Within r²SCAN, Ti on B's site in cubic BAs (space group F-43m) (net spin 0 μB at charge +1 and 1 μB at charge 0, in a metastable form at charge 0) (remark: it has rearranged away from the named sites; this method missed its lab check) is found to have a (0/+) donor level above the valence band of 0.62 eV and a (0/+) donor level below the conduction band of 0.75 eV.
InSb (F-43m) with Ge on 6.25% of the Sb sites (9.0×10²⁰ cm⁻³) (periodic array of neutral dopants, at the undoped r2SCAN+rVV10 lattice, no spin-orbit coupling) was studied in HSE06 on r²SCAN geometries (remark: not checked against measurements), where its impurity potential seen by holes 0.27 eV from EV at a crystal momentum transfer of 0.68 Å⁻¹ (rms matrix element × V_cell) equals 59 eV Å³.
An O atom (neighbours Ga at 1.95 Å (which has 5 O), Ga at 1.99 Å (5 O), In at 2.15 Å (5 O), In at 2.49 Å (5 O); 2.69 Å from the defect) at an O vacancy holding one H (charge +1; as H on metal; the missing O was bonded to 3 In and 1 Ga; nearest metals Ga at 1.9 Å, In at 2.1 Å, In at 2.3 Å, In at 2.7 Å and In at 3.6 Å) in a-InGaO (In:Ga = 1:2) was studied in LAK on r²SCAN geometries (remark: such values missed their lab check; a learned potential made the glass; the sign means little, as η is near 1), where its oxygen-17 quadrupolar coupling C_Q equals 2.32 MHz and its asymmetry parameter of the nuclear quadrupole interaction equals 0.92.
Within transition-state theory on PBEsol, a single Cr atom adsorbed at the B step edge (triangular microfacet) of Rh(111) (remark: the same calculation in r2SCAN+rVV10 missed its lab check on barriers; the search for paths was incomplete; a saddle lies slightly off the traced path; the prefactor is assumed, and may be tenfold off) is found to have an interlayer mass-transport rate per path, exchange mechanism, downward, at 25 °C of 1.2e+09 s⁻¹, an interlayer mass-transport rate per path, exchange mechanism, downward, at 100 °C of 5.5e+09 s⁻¹, an interlayer mass-transport rate per path, exchange mechanism, downward, at 250 °C of 3.2e+10 s⁻¹ and an interlayer mass-transport rate per path, exchange mechanism, downward, at 400 °C of 8.6e+10 s⁻¹.
Within rev-vdW-DF2, solid Zr(C9H15N2Si)4 (C9H15N2Si has SMILES Cc1cc[n-]c(=N[Si](C)(C)C)c1) (molecular solid, P-1, 4 f.u. per primitive cell) is found to have a d_avg(Zr–N) of 2.303 Å, a shortest C···H contact between neighbouring molecules of 2.69 Å, a shortest intermolecular hydrogen–hydrogen contact distance of 2.15 Å and a shortest Si···H contact between neighbouring molecules of 3.40 Å.
Within HSE06, zinc interstitial near the heterointerface of an amorphous Al2O3 film on amorphous InGa3Zn2O8 (1.6 Å into the amorphous Al2O3 from interface 2, bonded to 4 O at charge +2) (remark: one site in one model; shallow levels aren't counted) is found to have a q for E_VBM ≤ EF ≤ E_CBM in a-InGa3Zn2O8 of 2 e.
Within r²SCAN-D4//ωB97X-D3(BJ), the gas-phase conversion of WO2Cl2 to WO2(OOH)Cl via protonolysis by H2O2 with release of HCl (remark: the same calculation in ωB97M-V missed its lab check on transition metals' reaction enthalpies) is found to have an enthalpy change of the reaction at 298 K of 2.1 kJ mol⁻¹.
the reactant complex of the gas-phase ligand exchange CoCl2 + SiH3N(CH3)2 → Co(N(CH3)2)Cl + SiH3Cl (S = 3/2) was studied in ωB97X-D3(BJ), where its Co-Cl internuclear distance for the bond broken in going from reactants to products equals 2.16 Å, its MBO of the Co–Cl bond that breaks in the reaction equals 0.97, its Si-N internuclear distance for the bond broken in going from reactants to products equals 1.79 Å, its MBO of the Si–N bond that breaks in the reaction equals 0.88, its Co-N internuclear distance for the bond formed in going from reactants to products equals 2.07 Å and its Mayer bond index of the Co-N bond that the reaction creates equals 0.43.
an O vacancy near the interface of amorphous La2O3 on amorphous SiO2 (1.2 Å into the amorphous SiO2 from interface 1, total charge 0, reaction: Si-Si + a free H atom → Si• + H-Si, or a bridge of H) was studied in r²SCAN (remark: one path at one site in one model; may include a change elsewhere in the stack; the start is hardly a minimum; not checked against measurements), where its initial-state energy relative to the neutral site and a free H atom equals -0.13 eV.
BP (F-43m) with Cd on 3.12% of the B sites (1.3×10²¹ cm⁻³) (periodic array of neutral dopants, at the undoped r2SCAN lattice, no spin-orbit coupling) was studied in TASK on r²SCAN geometries (remark: not checked against measurements; its carriers are neither clearly free nor bound; the valence band edge is ill-defined), where its calculated in-gap impurity band centroid above the valence band edge equals 0.15 eV, its calculated lower edge of the in-gap impurity band relative to the VBM equals -0.07 eV, its calculated upper edge of the in-gap impurity band relative to the VBM equals 0.48 eV, its fractional occupation of the impurity band in the band gap equals 61 %, its Cd-projected weight of the in-gap impurity band equals 12 % and its fraction of the in-gap impurity band localized on the nearest neighbors of Cd equals 27 %.
Within r²SCAN+rVV10, the reaction Zn* + 2 F* + Hacnac(g) → Zn vacancy + ZnF(acnac)(g) + HF(g) (acnac = 4-iminopent-2-en-2-olate) at a top Zn atom (originally bonded to 5 F) on ZnF2(110) (1.65 nm² cell) (remark: this method missed its lab check on which materials etch) is found to have an overall reaction energy per atom removed of 3.42 eV.
the reaction TiCpCl3* + Si* → TiCpCl2* + SiCl* on Si-terminated C54-TiSi2(111) precovered with 8.8 Si per nm² (1.82 nm² cell) was studied in RPBE//rev-vdW-DF2 (remark: the saddle has no imaginary mode on a rigid slab; the surface itself rearranges; the search may have missed a lower arrangement of the layer), where its ETS − EIS, with the reactants adsorbed separately as the initial state equals 1.93 eV.
diffusion of the pair of substitutional Co and a vacancy on Al sites in bulk CsCl-type RhAl was studied in PBEsol (remark: not checked against measurements), where its migration barrier Em equals 2.74 eV.
the reaction MoCp2Cl2(g) + 6 HCHO(g) → Mo(s) + 5 C2H2(g) + 6 CO(g) + 5 H2(g) + 2 HCl(g) was studied in CCSD(T) with measured sublimation enthalpies, where its enthalpy of reaction at 298 K equals 9.79 eV.
Within RPBE ΔSCF on r²SCAN+rVV10 geometries, a W atom (in F4W; bonded to 4 F, and to Al of the surface) of the adsorbed product of the step WF5* → WF4* + F* (earlier: WF6 dissociates at its bond to F) on clean Al(111) surface (surface concentration Γ = 0.91 nm⁻²) (remark: not checked against measurements; not fully relaxed in its magnetic state; may be in another magnetic state; the product may have lower forms; less sure for a transition metal in a compound) is found to have a work-function-corrected W 4f7/2 binding energy shift vs. W with 6 bonded F neighbours in WF6 vapour (Φ of the adsorbate-free surface added) of -9.18 eV.
the reaction Ir(C2H4)2(Cp)* → Ir(cyclo[CCHCHCHCH])(C2H4)2* + H* on Ir(111) precovered with 3.7 NH per nm² (surface cell area 1.61 nm²) was studied in harmonic transition-state theory on RPBE//rev-vdW-DF2 (remark: the layer has a lower arrangement that the search missed; the layer rearranges into a lower form than its reference; the search may have missed a lower arrangement of the layer; any barrier to entering the layer is left out; may be too fast, as any rise to the separated fragments isn't counted), where its log10(reaction probability per collision from the gas) at 300 °C, site blocking by the layer ignored equals -12.8.
Within r²SCAN ΔSCF on r²SCAN+rVV10 geometries, a Sb atom (in C2H7NSSb; bonded to N and S, and to O of the surface) of the adsorbed product of the step O-Sb(NMe2)2* + H2S → O-Sb(NMe2)(SH)* + HNMe2 (earlier: Sb(NMe2)3 binds at O-H and loses NMe2 as HNMe2) on α-cristobalite SiO2(101) with 4.9 single silanols per nm² (coverage 0.61 per nm²) (remark: not checked against measurements; the product may have lower forms; less sure, as electrons probably drifted into a level that the hole pulls down) is found to have a core-level Sb 3d5/2 binding-energy shift (relative to Sb bonded to 3 N in gaseous Sb(NMe2)3) of 1.22 eV and a final-state (screening) part of the Sb 3d5/2 shift (relative to Sb bonded to 3 N in gaseous Sb(NMe2)3) of -0.47 eV.
An O atom (of a hydroxyl; neighbours Ga at 1.98 Å (which has 5 O), Zn at 2.08 Å (5 O), Zn at 2.25 Å (5 O); H at 0.983 Å; 0.98 Å from the defect) at interstitial H (charge +1; as a hydroxyl; nearest metals Zn at 2.5 Å, Ga at 2.5 Å, Zn at 2.5 Å, Zn at 2.6 Å and Ga at 2.8 Å) in a-GaZnO (Ga:Zn = 1:1) (smeared by 1 eV, energy axis anchored to the peak position measured for ZnO) was studied in r²SCAN with half a core hole (remark: not checked against measurements; a learned potential made the glass; includes a lasting rearrangement of the glass), where its O K-edge XAS peak cross-section (1st of 3 peaks) equals 1.09 Mb, its O K-edge absorption cross section at the 2nd of 3 peaks equals 1.20 Mb and its σ_peak (O K-edge XAS, peak 3 of 3) equals 1.03 Mb.
Li on Ga's site next to interstitial H in beta-Ga2O3 (space group C2/m) (charge +1, spin 1, on the Ga site with 4 O at a mean 1.84 Å, about Cs symmetry, nucleus: Ga with 4 O at 1.82 to 1.89 Å, 1.89 Å from the atom with the most spin, mean of 2 alike) was studied in DD-PBE0 on HSE06 geometries (remark: the sign means little, as η is near 1), where its ⁶⁹Ga nuclear quadrupole coupling eQV_zz/h equals 23.9 MHz.
Within r²SCAN, a Zn atom (bonded to 4 O at 1.87 to 2.17 Å) in a-GaZnO (Ga:Zn = 1:5) (defect-free, melt-quenched sample 6) (remark: such values missed their lab check; a learned potential made the glass) is found to have an electric quadrupole interaction constant C_Q(⁶⁷Zn) of 35.4 MHz and an asymmetry parameter of the nuclear quadrupole interaction of 0.69.
Within r²SCAN, a free-standing 0.76 nm diameter [2-1-10] nanowire of Pd2Al3 (space group P-3m1) (12 atoms per repeat, as Al7Pd5) (remark: not checked against measurements; partly reconstructed from the ideal cut) is found to have a formation energy per atom relative to the bulk compound at 0 K (chemical potential of excess atoms taken from palladium metal) of 0.948 eV per atom and a 0 K surface excess energy per nominal area with a metallic Pd reservoir for off-stoichiometric atoms of 1.81 J m⁻².
Within r²SCAN, Sn solute at the coincidence interface between Ru(0001) and Ti(0001) (A = 1.01 nm² per solute, coincidence lattice of 16:13 surface meshes, azimuthal rotation 13.9°, Ti strained by 2.2% and 2.2%) (remark: this method missed its lab check; an idealized interface, with no sites tried inside the Ti; the conductor would break within itself first) is found to have a Δ(2γ_int) per solute atom in the Rice-Wang model, solute on the Ru fracture surface (negative = embrittling) of -1.89 eV and a Δ(2γ_int), solute on the Ru fracture surface of -0.30 J m⁻².
the (103)[010] symmetric tilt grain boundary in C11b MoSi2 (T = 0 K, tension ⊥ GB, fixed transverse cell, 36-site bicrystal, min. width 3.2 Å, GB–GB distance 12 Å, E_cut = 450 eV) was studied in r²SCAN (remark: not checked against measurements; usually a few % past an instability), where its ideal strength in tension, taken as the highest normal stress equals 33.6 GPa.
the dissociation of adsorbed CoH(PF3)4 into adsorbed Co(PF3)4 and H on Co(0001) was studied in harmonic transition-state theory on RPBE//rev-vdW-DF2 (remark: it probably has a faster way to split), where its log10 kb (s⁻¹ per site, unit coverages) at 300 °C equals 13.1 and its common logarithm of the reaction probability per molecule striking the surface from the gas at 300 °C equals -16.5.
An N atom (in a molecule with no bond to the surface; bonded to 2 C and Si; accepting an H bond from N) of intact adsorbed SiMe3(NMe2) on a-Si3N4 surface at coverages of 4.3 nm⁻² for NH2 and 4.3 nm⁻² for NH (surface concentration Γ = 0.86 nm⁻²) was studied in HSE06 ΔSCF on r²SCAN+rVV10 geometries (remark: not checked against measurements; one small patch, and a learned potential made the glass; the surface is metastable, as it has a lower form), where its N 1s CLS (reference: N bonded to 2 C and 1 Si in gaseous TMSDMA) equals -0.54 eV.
H⁺ release from aqueous [Mg(C2HO4)(H2O)4]⁺ to form dissolved [Mg(C2O4)(H2O)4] (ligand, in any protonation state: oxalate) was studied in r²SCAN-D4/SMD//B3LYP-D4 with 12 explicit outer waters (remark: the same calculation in ωB97M-V/SMD missed its lab check; the method's mean absolute error on like measurements is 2.6 log units), where its acid dissociation exponent at 25 °C equals -1.7.
An O atom (bonded to 1 In and 2 Ga; to 1 In and 3 Ga without the defect; 2.46 Å from the defect) at an O vacancy (charge +2; the missing O was bonded to 1 In and 2 Ga; nearest metals Ga at 2.5 Å, In at 2.7 Å, In at 3.4 Å, Ga at 3.6 Å and Ga at 3.7 Å) in a-InGaO (In:Ga = 1:5) was studied in r²SCAN (remark: such values missed their lab check; a learned potential made the glass; includes a lasting rearrangement of the glass), where its oxygen-17 quadrupolar coupling C_Q equals 5.14 MHz and its asymmetry parameter of the nuclear quadrupole interaction equals 0.42.
the reaction CH3CH(CH3)OH* → CH3CH(CH2)OH* + H* on Ru(0001) precovered with 0.6 p-cymene per nm² (1.59 nm² cell, cymene: p-cymene) was studied in rev-vdW-DF2 (remark: this method missed its lab check on clean surfaces' barriers; the clean surface's cell may differ in width), where its transition-state energy relative to that on the clean surface, both referenced to the gas phase equals 0.16 eV.
CH2CNH* → CH2CN* + H* on Al/Ru-terminated RuAl(110) was studied in RPBE//rev-vdW-DF2 (remark: not checked against measurements), where its reaction energy E_rxn, non-interacting separate adsorbates equals 0.04 eV.
SiH3CH3* → CH3* + SiH3* on Cl-precovered (8.5 nm⁻²) Co/Si-terminated CoSi(100) (surface cell area 1.17 nm²) was studied in harmonic transition-state theory on RPBE//rev-vdW-DF2 (remark: the saddle has no imaginary mode on a rigid slab; the layer rearranges into a higher form than its reference, and a lower one may exist), where its log10(reaction probability per collision from the gas) at 300 °C, site blocking by the layer ignored equals -41.7.
Within r²SCAN+rVV10 on rev-vdW-DF2 geometries, an ordered monolayer of the phosphonic acid C12H11O3P (R-PO(OH)2 → RPO3H* + ½ H2, R = biphenyl-4-yl) on bare Ag(111) surface (coverage 4.63 molecules nm⁻², 2 per surface cell) (remark: this kind of calculation missed its lab check; such changes were mostly too negative) is found to have a work function shift relative to the uncoated surface of -0.85 eV.
Within r²SCAN, a freestanding 0.82-nm-diameter nanowire oriented along the [100] direction of HfSi2 (space group Cmcm) (12 atoms/cell, cell formula Hf4Si8) (remark: partly reconstructed from the ideal cut) is found to have a g(EF), electronic density of states per atom at the Fermi level of 0.610 states/(eV atom).